First-principles data

Crystal  Symmetry  System  Method  Result
antifluorite Na2S  Fm-3m  at 8 GPa  B3LYP  calculated band gap 4.73 eV
TiCl2  Fm-3m, No. 225  -  WC  largest spin moment on one atom 1.481 μB